Calculated properties

| Compound | Space group | Theory | Remark | Mixing enthalpy with respect to F-43m LiZrCu4 and F-43m LiZrAu4 [meV atom⁻¹] |
|---|---|---|---|---|
| LiZrCu3Au | No. 160 | MS0 | doubtful: the cell and its end members may not have kept one structure | -65.03 |